Simulation summary

Q: What does r²SCAN give for MgCu4Zn8 (I4/mmm)?
A: The real part of the dielectric constant at a wavelength of 633 nm is -28 and the imaginary permittivity ε″ at 633 nm is 26.

Task: estimate the r²SCAN result for MoNi9Ge2 (P4/mmm).
Answer: plasma frequency ω_p 2.52 eV, root-mean-square Fermi velocity 1.86 ×10⁵ m/s, bulk resistivity × electron mean free path 15.9 ×10⁻¹⁶ Ω m², ω_p,min 1.71 eV, maximum plasma energy ħω_p 2.84 eV and ρλ along the most favorable axis 12.8 ×10⁻¹⁶ Ω m²